Within r²SCAN, the bound H–vacancy pair, with the vacancy on the Ta site, in hexagonal tantalum disilicide (P6₂22) (2 Si and 1 Ta around the hydrogen atom) (remark: not checked against measurements) is found to have a binding energy of interstitial hydrogen to the vacancy excluding ZPE (positive for attraction) of 0.57 eV and a vacancy trapping energy of interstitial hydrogen with zero-point correction (positive when trapping is favorable) of 0.59 eV.